monoclinic ScIn3Al2N6 in Cm, #8, under +1.2% shear between [100] and [010]
functional: PET-OMAD-S (machine-learned potential)
energy relative to the unstrained structure: 0.338 meV/atom
shear stress σs: 0.674 GPa

zinc-blende InP in F-43m, +2.4% uniaxial strain along [001]
functional: Vashishta (force field)
energy relative to the unstrained structure: 2.807 meV/atom
uniaxial tensile stress (negative in compression): 1.463 GPa

tetragonal Ca3Hf3Cd2C2 in P-4m2, #115, (001) in-plane biaxial strain of +3%
functional: r2SCAN
energy relative to the unstrained structure: 17.92 meV/atom
average in-plane stress (σxx + σyy)/2 (tensile > 0): 4.352 GPa

Sb4Se3Te3, sheet, strained +1.5% along both in-plane axes
functional: CHGNet 0.3.0 (machine-learned potential)
energy relative to the unstrained structure: 1.472 meV/atom
average in-plane stress (tensile positive): 0.221 N/m

orthorhombic Sn3Si5 in Cmm2, #35, under uniaxial strain of +1% in the [100] direction
functional: GFN1-xTB (tight binding)
energy relative to the unstrained structure: 0.839 meV/atom
uniaxial tensile stress (negative in compression): 1.186 GPa

orthorhombic Si7C4Ge3 in Imm2, #44, (001) in-plane biaxial strain of -2.4%
functional: PBEsol
remark: doubtful
energy relative to the unstrained structure: 12.14 meV/atom

rhombohedral HgZnSn2O6 in R3, #146, +2.4% biaxial strain in (0001), no Poisson relaxation
functional: PET-OMAD-S (machine-learned potential)
energy relative to the unstrained structure: 16.53 meV/atom
average in-plane stress (σxx + σyy)/2 (tensile > 0): 8.406 GPa

C, sheet, strained -1.2% along both in-plane axes
functional: PBE
energy relative to the unstrained structure: 10.11 meV/atom
average in-plane stress (tensile positive): -5.266 N/m